compound; symmetry; system; theory; remark; result
amorphous In-Ga-Zn oxide (In:Ga:Zn = 2:1:2); -; O atom (bonded to 1 In, 1 Ga and 1 Zn at 1.82 to 2.10 Å), defect-free, quenched sample 1; r²SCAN with semicore states; "such values missed their lab check; a learned potential made the glass"; ¹⁷O QCC (C_Q) 3.99 MHz
a-Si3N4 with 4.3 NH2/nm² and 4.3 NH/nm²; -; (diisopropylamino)silane adsorbed, 1.16 nm² cell; transition-state theory on rev-vdW-DF2//r²SCAN+rVV10; "not checked against measurements; one patch of a glass that a learned potential made; the slab has a lower form"; log10 of the molecular desorption rate constant in s⁻¹ at 150 °C 12.0
the reaction CH3C(CH)C(CH2)CH3* + O* → CH3C(C)C(CH2)CH3* + OH* on Ru(0001); -; -; harmonic transition-state theory on r²SCAN+rVV10//rev-vdW-DF2; the same calculation in rev-vdW-DF2 missed its lab check on barriers; "200 °C forward rate constant per site at unit coverages, log10(k/s⁻¹) -2.2; 300 °C forward rate constant per site at unit coverages, log10(k/s⁻¹) 0.5; 400 °C forward rate constant per site at unit coverages, log10(k/s⁻¹) 2.5; log10(k_rev/s⁻¹) at 300 °C, per site at unit coverages 3.9"
decomposition of adsorbed CH3OH to adsorbed CH3 and adsorbed OH on Mo(110) with 10.7 preadsorbed F atoms per nm²; -; 1.12 nm² cell; harmonic transition-state theory on r²SCAN+rVV10//rev-vdW-DF2; "the same calculation in rev-vdW-DF2 missed its lab check on clean surfaces' barriers; the layer has a lower arrangement that the search missed; counts from the reactant's rearranged layer; the top may be too high, as its layer is in a higher form than the reactant's"; log10(k_rev/s⁻¹) at 300 °C, per site at unit coverages -7.6
amorphous InGaZnO_x (In/Ga/Zn molar ratio 2/2/1); -; "Zn atom (neighbours O at 1.90, 1.94, 1.97 and 2.01 Å; nearest metal Ga at 2.67 Å; 2.49 Å from the defect) at interstitial H (charge +1; as a hydroxyl; nearest metals Zn at 2.3 Å, Zn at 2.5 Å, In at 2.7 Å, Ga at 2.9 Å and Ga at 3.0 Å)"; HSE06 on r²SCAN geometries; "such values missed their lab check; a learned potential made the glass; includes a lasting rearrangement of the glass"; "zinc-67 quadrupolar coupling C_Q -23.8 MHz; asymmetry ηQ of the quadrupole coupling tensor 0.38"
Al(CH3)Cl* → Al(CH3)* + Cl* on Rh(211); -; -; rev-vdW-DF2; this method missed its lab check; forward activation barrier from the adsorbed reactant 0.15 eV
the reaction AlH2Br* → AlHBr* + H* on Al-terminated Al3Ta(110); -; -; r²SCAN+rVV10//rev-vdW-DF2; "the same calculation in rev-vdW-DF2 missed its lab check; the top lies below the separated reactants or products"; "forward activation barrier from the adsorbed reactant 0.60 eV; transition-state energy referenced to the vapor-phase reactant -1.85 eV"
amorphous In2O3; -; "In atom (with a share of the trapped electrons; neighbours O at 2.11, 2.11, 2.17 and 2.22 Å; nearest metal In at 3.11 Å; 1.99 Å from the defect) at an O vacancy (charge 0; the missing O was bonded to 4 In; nearest metals In at 2.0 Å, In at 2.0 Å, In at 2.4 Å, In at 2.7 Å and In at 4.0 Å)"; r²SCAN ΔSCF; "not checked against measurements; a learned potential made the glass; it may ionize in a larger cell"; EB(In 3d) − ⟨EB(In 3d, defect-free film)⟩ -0.40 eV
gas-phase dissociative electron attachment e⁻ + Ru(allyl)Cl(CO)2 → Ru(allyl)(CO)2 + Cl⁻; -; -; ωB97M-V//ωB97X-D3(BJ); not checked against measurements; minimum energy thermochemically required for the reaction at 0 K -0.51 eV
C40 TaSi2; P6222; (11-20) top surface, current along [0001], single crystal with fully diffuse surfaces; r²SCAN + a Boltzmann size-effect model; "not checked against measurements; its bulk resistivity comes from a calculation that missed its lab check"; "ρ(295 K) of a square wire, w = h = 5 nm 40.9 uOhm cm; ρ(295 K) of a square wire, w = h = 10 nm 30.0 uOhm cm; ρ(295 K) of a square wire, w = h = 20 nm 25.0 uOhm cm"
tungsten disilicide (WSi2); I4/mmm, #139; free-standing 0.44 nm diameter [001] nanowire, 9 atoms per repeat, as W3Si6; RPBE on rescaled r²SCAN geometries; "this method missed its lab check on elements' work functions; partly reconstructed from the ideal cut"; work function 4.14 eV
1st intermediate of aq. Si-O cleavage by HF (Si(OSiH3)(OH)2-OSiH3, cluster model for SiO2); -; "4 further explicit waters, etchant at 1 mol/L, associative path; at this point: adduct"; B3LYP-D4/C-PCM; -; "Si-O bond distance (bond to the leaving group) 1.766 Å; new-bond length d(Si–F) 1.747 Å; bond angle between the newly attached and departing groups 180 deg"
gallium phosphide (GaP); -; P antisite on the Ga site (P_Ga), in its lowest form at each charge; DFT (r2SCAN); not checked against measurements; "lowest principal elastic dipole moment at charge 0 (positive sign: defect expands the lattice) -3.4 eV; middle principal value of the elastic dipole tensor Pij at q = 0 (positive = expands the crystal) -3.4 eV; maximum eigenvalue of the elastic dipole tensor Pij for q = 0 (positive = expansive) 5.9 eV"
copper (Cu); Fm-3m, #225; Mo-F pair (Mo on Cu's site and F on Cu's site), 108-site supercell, 4.58 Å apart, on lattice sites 4.37 Å apart, sharing no host neighbours; RPBE on rescaled r²SCAN geometries; the same calculation in r2SCAN missed its lab check on indium's pairs in Cu and Ag; E_bind (> 0 attractive, < 0 repulsive) 0.070 eV
the gas-phase reaction Al(iPr-amd)Cl2 → Al(CH3)Cl2 + CH3CH(CH3)NCNCH(CH3)CH3; -; iPr-amd: N,N'-diisopropylacetamidinate; transition-state theory on ωB97M-V//PBE0-D3(BJ) with Lindemann falloff; "this method missed its lab check on main-group rates; the saddle lies below the separated products; a bond opens before this saddle, over an unknown barrier"; common logarithm of an upper bound to k in s⁻¹ at 300 °C, N2 bath gas at 100 Pa -9.9
boron nitride (BN); F-43m, #216; Mn on B's site at the intrinsic stacking fault on (111), charge -1; HSE06 on r²SCAN geometries; not checked against measurements; dopant segregation energy at the site closest to the fault plane, taken from the side of the polar fault with the lower dopant energy, negative values meaning segregation is favored -0.340 eV